Calculated properties

crystal & symmetry & system & method & remark & result & experiment \\
\hline
sodium rubidium thallium bromide NaRb$_2$TlBr$_6$ & R$\bar{3}$, no. 148 & - & r2SCAN+rVV10 & - & formation energy -1.6 eV atom⁻¹ & - \\
K$_3$Na$_6$As$_2$P & Immm, no. 71 & (010)-plane biaxial strain: +3%, cell clamped out of plane & r2SCAN & - & strain energy 7.336 meV atom⁻¹; mean in-plane stress (negative in compression) 1.510 GPa & - \\
VSi2 & Fddd & -1% biaxial strain in the (100) plane & r2SCAN & without LO-TO splitting & highest phonon wavenumber at q = 0 (without LO–TO splitting) 497 cm-1 & - \\
Rb$_2$NaRhI$_4$Br$_2$ & C2/m, no. 12 & - & PET-MAD-S 1.6 (machine-learned potential) & - & formation energy -1.3 eV atom⁻¹ & - \\
Al$_4$PAs$_2$Sb & I$\bar{4}$2m, no. 121 & +3% uniaxial deformation along [100], cell otherwise fixed & r2SCAN & - & ⟨d$_{NN}$⟩ 2.461 Å; shortest P–neighbor distance in the first coordination shell 2.407 Å; longest P bond length in the first coordination shell 2.407 Å & - \\
V5Ni & P2/m & - & PBEsol & doubtful: it relaxed to a cell whose proportions differ from the given one's by over 8% & B$_0$ 207 GPa & - \\
tristrontium silicate (Sr$_3$SiO$_5$) & I4/mcm, no. 140 & - & SG4 & - & average high-frequency dielectric constant 3.538; n$_∞$ (orientational average) 1.881; optical anisotropy Δn (n$_e$ − n$_o$) -0.002 & Sr3SiO5 (P4/ncc): refractive index 1.785 (at 589 nm, least principal value) \\
NbGeAs & I4mm & - & HSE06 & - & wavenumber of the lowest-lying optical phonon at the Brillouin zone centre (negative if imaginary) 161.8 cm-1 & - \\